Simulation summary

Crystal & Symmetry & Functional & Remark & Hole mass (harmonic mean over directions) [m_e] \\
\hline
GaAlSb2 & Pmn21 & r2SCAN & - & 0.160 \\
ordered Cd₀.₈Hg₀.₂Te₀.₂S₀.₂Se₀.₆ & Pm & HLE17 & - & 0.326 \\
Br₂Cl₃Cs₂In & Fmm2 & PBEsol & doubtful & 1.824 \\
ordered CdSi₀.₅Ge₀.₅O₃ & R3 & mTASK & doubtful & 2.162 \\